At the HSE06 level, ordered CaNbSn0.5Ge0.5 (space group Cmcm, orthorhombic) (remark: doubtful: it includes the strain energy of another functional's geometry) shows an energy of mixing from CaNbGe and CaNbSn in the I4/mmm structure of 18.26 meV/atom.